Calculated properties

HfO2 (hafnia) (No. 61)
functional: r2SCAN
field gradient Vzz (Hf): 11.5 ×10²¹ V/m²
field gradient's asymmetry (Hf): 0.14
quadrupole coupling size (Hf): 939 MHz
highest NQR line (Hf): 201 MHz

ScPtGaAl (Cmc21)
functional: r2SCAN
field gradient Vzz (Sc): -3.62 ×10²¹ V/m²
field gradient's asymmetry (Sc): 0.85
quadrupole coupling size (Sc): 19.3 MHz
highest NQR line (Sc): 3.81 MHz
field gradient Vzz (Ga): 2.72 ×10²¹ V/m²
field gradient's asymmetry (Ga): 0.30

C13H17NO4 (No. 2)
functional: r2SCAN+rVV10
field gradient Vzz (N): -9.39 ×10²¹ V/m²
field gradient's asymmetry (N): 0.26
quadrupole coupling size (N): 4.64 MHz
highest NQR line (N): 3.79 MHz

Cs3KAs2O5 (Cm)
functional: r2SCAN
field gradient Vzz (K): 5.86 ×10²¹ V/m²
field gradient's asymmetry (K): 0.05
quadrupole coupling size (K): 8.54 MHz
highest NQR line (K): 4.27 MHz

orthorhombic palladium monosilicide
functional: r2SCAN
field gradient Vzz (Si): -2.36 ×10²¹ V/m²
field gradient's asymmetry (Si): 0.21

Hf3VRu2 (P4/mmm)
functional: r2SCAN
field gradient Vzz (V): 4.16 ×10²¹ V/m²
field gradient's asymmetry (V): 0.00
quadrupole coupling size (V): 5.23 MHz
highest NQR line (V): 1.12 MHz
field gradient Vzz (Ru): -3.12 ×10²¹ V/m²
field gradient's asymmetry (Ru): 0.00

BaLa5In6 (P2/m)
functional: r2SCAN
field gradient Vzz (Ba): -6.14 ×10²¹ V/m²
field gradient's asymmetry (Ba): 0.76
quadrupole coupling size (Ba): 35.0 MHz
highest NQR line (Ba): 19.2 MHz

Ca-Pd-Au compound Ca2Pd3Au (No. 166)
functional: r2SCAN
field gradient Vzz (Ca): -0.05 ×10²¹ V/m²
field gradient's asymmetry (Ca): 0.00
quadrupole coupling size (Ca): 0.049 MHz
highest NQR line (Ca): 0.010 MHz
field gradient Vzz (Pd): -11.3 ×10²¹ V/m²
field gradient's asymmetry (Pd): 0.04

PrRhGe3 (praseodymium rhodium germanide) (No. 107)
functional: r2SCAN
field gradient Vzz (Rh): -3.44 ×10²¹ V/m²
field gradient's asymmetry (Rh): 0.00

Pd5InGe (palladium indium germanide) (No. 123)
functional: r2SCAN
field gradient Vzz (In): -1.93 ×10²¹ V/m²
field gradient's asymmetry (In): 0.00
quadrupole coupling size (In): 36.0 MHz
highest NQR line (In): 6.01 MHz
field gradient Vzz (Ge): -0.89 ×10²¹ V/m²
field gradient's asymmetry (Ge): 0.00

CaMg2WO6 (calcium magnesium tungsten oxide) (No. 146)
functional: r2SCAN
field gradient Vzz (Ca): 2.98 ×10²¹ V/m²
field gradient's asymmetry (Ca): 0.00
quadrupole coupling size (Ca): 2.94 MHz
highest NQR line (Ca): 0.630 MHz
field gradient Vzz (W): 5.53 ×10²¹ V/m²
field gradient's asymmetry (W): 0.00

CuFeSe4 (copper iron selenide) (No. 10)
functional: r2SCAN
field gradient Vzz (Cu): -0.91 ×10²¹ V/m²
field gradient's asymmetry (Cu): 0.21
quadrupole coupling size (Cu): 4.86 MHz
highest NQR line (Cu): 2.45 MHz
field gradient Vzz (Fe): -10.6 ×10²¹ V/m²
field gradient's asymmetry (Fe): 0.85

ZnSnTeO6 (No. 150)
functional: r2SCAN
field gradient Vzz (Zn): -1.18 ×10²¹ V/m²
field gradient's asymmetry (Zn): 0.46
quadrupole coupling size (Zn): 3.49 MHz
highest NQR line (Zn): 1.01 MHz
field gradient Vzz (Sn): -3.71 ×10²¹ V/m²
field gradient's asymmetry (Sn): 0.03

VRuP (vanadium ruthenium phosphide) (No. 62)
functional: r2SCAN
field gradient Vzz (V): 3.02 ×10²¹ V/m²
field gradient's asymmetry (V): 0.74
quadrupole coupling size (V): 3.80 MHz
highest NQR line (V): 0.768 MHz
field gradient Vzz (Ru): -2.12 ×10²¹ V/m²
field gradient's asymmetry (Ru): 0.33

Mn4As3P (No. 25)
functional: r2SCAN
field gradient Vzz (P): 0.68 ×10²¹ V/m²
field gradient's asymmetry (P): 0.02

Y3CuZn2 (Cmmm)
functional: r2SCAN
field gradient Vzz (Cu): -0.65 ×10²¹ V/m²
field gradient's asymmetry (Cu): 0.01
quadrupole coupling size (Cu): 3.48 MHz
highest NQR line (Cu): 1.74 MHz
field gradient Vzz (Zn): 0.12 ×10²¹ V/m²
field gradient's asymmetry (Zn): 0.95

CsGaH4 (cesium gallium hydride) (No. 62)
functional: r2SCAN
field gradient Vzz (Cs): -2.01 ×10²¹ V/m²
field gradient's asymmetry (Cs): 0.03
quadrupole coupling size (Cs): 0.167 MHz
highest NQR line (Cs): 0.036 MHz
field gradient Vzz (Ga): -1.54 ×10²¹ V/m²
field gradient's asymmetry (Ga): 0.28

Ca4Mn2Al2O11 (calcium manganese aluminum oxide) (No. 69)
functional: r2SCAN+U
field gradient Vzz (Mn): 1.09 ×10²¹ V/m²
field gradient's asymmetry (Mn): 0.11
quadrupole coupling size (Mn): 8.68 MHz
highest NQR line (Mn): 2.60 MHz

Zr3CrAl3Ge2 (zirconium chromium aluminum germanide) (No. 189)
functional: r2SCAN
field gradient Vzz (Ge): -5.54 ×10²¹ V/m²
field gradient's asymmetry (Ge): 0.00
quadrupole coupling size (Ge): 26.2 MHz
highest NQR line (Ge): 4.37 MHz

Y2Ag2TeSe3 (No. 8)
functional: r2SCAN+rVV10
field gradient Vzz (Ag): 5.14 ×10²¹ V/m²
field gradient's asymmetry (Ag): 0.15
field gradient Vzz (Te): -10.0 ×10²¹ V/m²
field gradient's asymmetry (Te): 0.96

ZrNb6Cl18 (zirconium niobium chloride) (No. 148)
functional: r2SCAN+rVV10
field gradient Vzz (Zr): -0.59 ×10²¹ V/m²
field gradient's asymmetry (Zr): 0.00
quadrupole coupling size (Zr): 2.51 MHz
highest NQR line (Zr): 0.752 MHz
field gradient Vzz (Nb): -1.55 ×10²¹ V/m²
field gradient's asymmetry (Nb): 0.03

Ba4AlIr2O10 (barium aluminum iridium oxide) (No. 36)
functional: r2SCAN
field gradient Vzz (Al): -0.98 ×10²¹ V/m²
field gradient's asymmetry (Al): 0.45
quadrupole coupling size (Al): 3.47 MHz
highest NQR line (Al): 1.00 MHz

Na2PbNpS4 (sodium lead neptunium sulfide) (No. 10)
functional: r2SCAN
field gradient Vzz (Pb): 4.12 ×10²¹ V/m²
field gradient's asymmetry (Pb): 0.06

CaZnAsCl (R-3m)
functional: r2SCAN+rVV10
field gradient Vzz (Ca): 0.78 ×10²¹ V/m²
field gradient's asymmetry (Ca): 0.00
quadrupole coupling size (Ca): 0.772 MHz
highest NQR line (Ca): 0.165 MHz
field gradient Vzz (Zn): 0.94 ×10²¹ V/m²
field gradient's asymmetry (Zn): 0.00